Q: What does DFT-PBEsol give for 2-atom titanium cluster on the (111) surface of aluminum (lowest-energy structure found, unreacted with the surface) (remark: the same calculation in r2SCAN+rVV10 missed its lab check)?
A: The E$_b$ = [n E$_{adatom}$/slab − E$_{cluster}$/slab − (n − 1) E$_{slab}$]/n is 0.70 eV, the E$_{detach}$ (one atom to an isolated adatom) is 1.39 eV, the E$_{form}$ per atom (vs. bulk metal) is 1.42 eV and the energy released per atom on forming the adsorbed cluster from free gas-phase atoms (positive if exothermic) is 4.41 eV.